HSE06 run on Bi5Au3Sb(10-10) slab (P31m, trigonal), t_film = 5.9 Å (remark: doubtful: it includes the strain energy of another functional's geometry) finished: surface energy = 0.39 J/m²
WC run on ordered Mg0.4Cd0.6S0.2Te0.8(010) slab (Cm, monoclinic), t_film = 9.0 Å (remark: doubtful: it includes the strain energy of another functional's geometry) finished: surface energy = 0.37 J/m²
SOGGA run on TaCaNO2(100) slab (I4/mcm, tetragonal), t_film = 8.1 Å (remark: doubtful: it includes the strain energy of another functional's geometry) finished: surface energy = 1.33 J/m²
r2SCAN+D3(BJ)-ATM+SOC run on Ca4BiTe2Br (I4/mmm), (100) surface, 9.4 Å film (remark: doubtful: it includes the strain energy of another functional's geometry) finished: surface energy = 0.47 J/m²
r2SCAN+rVV10 run on AgYOSe(11-20) slab (R-3m, rhombohedral), t_film = 5.9 Å (remark: doubtful: the cells may differ in a second way, such as a distortion that only some of them made, so their differences needn't come from the stated change) finished: surface energy = 0.89 J/m²
PBEsol run on SnCu2Zr(10-10) slab (P6_3/mmc, hexagonal), t_film = 3.7 Å finished: surface energy = 1.90 J/m²
PBEsol run on BiRh2La2(100) slab (P4/mbm, tetragonal), t_film = 7.7 Å finished: surface energy = 1.03 J/m²
r2SCAN+SOC run on La2Cu2Ga (Immm), (100) surface, 6.4 Å film (remark: doubtful: it includes the strain energy of another functional's geometry) finished: surface energy = 1.01 J/m²
PET-OMat-S (machine-learned potential) run on ordered In0.75Ga0.25P0.25As0.75(010) slab (Cm, monoclinic), t_film = 4.2 Å finished: surface energy = 0.39 J/m²
SevenNet-l3i5 (machine-learned potential) run on Heusler CuNi2Sb(110) slab, t_film = 8.3 Å finished: surface energy = 0.76 J/m²
HSE06 run on Bi3In2Ca2(100) slab (C2/m, monoclinic), t_film = 8.1 Å (remark: doubtful: it includes the strain energy of another functional's geometry) finished: surface energy = 0.47 J/m²
r2SCAN run on PdLaMg(10-10) slab (P-62m, hexagonal), t_film = 13.2 Å finished: surface energy = 1.03 J/m²
PBEsol run on WMo2AlN4 (P3m1), (11-20) surface, 4.4 Å film finished: surface energy = 1.62 J/m²
r2SCAN run on Mo2WTaP4(11-20) slab (P3m1, trigonal), t_film = 8.1 Å finished: surface energy = 2.58 J/m²
r2SCAN+SOC run on Mg5HfAg4 (P4/mmm), (110) surface, 8.9 Å film (remark: doubtful: it includes the strain energy of another functional's geometry) finished: surface energy = 1.07 J/m²
r2SCAN+SOC run on ScCuGe (P-62m), (10-10) surface, 11.1 Å film (remark: doubtful: it includes the strain energy of another functional's geometry) finished: surface energy = 1.78 J/m²
optB86b-vdW run on Pb2CdSe2Te (Immm), (010) surface, 12.1 Å film (remark: doubtful: it includes the strain energy of another functional's geometry) finished: surface energy = 0.33 J/m²
PET-MAD-S 1.6 (machine-learned potential) run on Ag2Au4Pd5(010) slab (P-1, triclinic), t_film = 14.5 Å finished: surface energy = 1.36 J/m²
PET-OMat-S (machine-learned potential) run on La4SSe5 (Immm), (100) surface, 6.5 Å film finished: surface energy = 0.82 J/m²
rSCAN run on C54 Al2Ru(001) slab, t_film = 6.6 Å (remark: doubtful: it includes the strain energy of another functional's geometry) finished: surface energy = 2.02 J/m²
r2SCAN run on HfPtGe (Pnma), (001) surface, 15.3 Å film finished: surface energy = 2.14 J/m²
HSE06 run on Mo4NbTi(100) slab (Cmmm, orthorhombic), t_film = 8.9 Å (remark: doubtful: it includes the strain energy of another functional's geometry) finished: surface energy = 2.90 J/m²
MACE-MPA-0 (machine-learned potential) run on CoRu3(10-10) slab (P6_3/mmc, hexagonal), t_film = 13.7 Å finished: surface energy = 2.60 J/m²
PBEsol run on CuCoTi6(100) slab (I4/mmm, tetragonal), t_film = 10.5 Å finished: surface energy = 1.99 J/m²